First-principles data

Li2 Mg1 Pb1 (Fm-3m, cubic) was studied in DFT-LDA, where its density of states within about 0.2 eV of the Fermi level equals 0.231 states/eV per atom, its mean Fermi velocity equals 8.801 10⁵ m/s, its shear modulus (Hill average) equals 23.30 GPa, its Young's modulus (Hill average) equals 57.85 GPa, its elastic constant C11 equals 48.13 GPa and its elastic constant C12 equals 31.84 GPa.

C1 Co2 O1 Pb1 (Fmmm, orthorhombic) (on the lattice of BaCo2CO) was studied in GGA-PBE, where its density of states within about 0.2 eV of the Fermi level equals 0.519 states/eV per atom, its spin polarisation near the Fermi level equals -2.40 % and its largest spin moment on one atom equals 0.153 μB.

ordered GaTe0.5S0.5 (R-3m, rhombohedral) (+1% biaxial strain in the (10-10) plane, other dimensions held) was studied in revTPSS, where its density of states within about 0.2 eV of the Fermi level equals 0.450 states/eV per atom and its mean Fermi velocity equals 8.032 10⁵ m/s.

As1 B2 N1 (P-3m1, trigonal) was studied in GFN1-xTB (tight binding), where its density of states within about 0.2 eV of the Fermi level equals 0.243 states/eV per atom and its mean Fermi velocity equals 8.494 10⁵ m/s.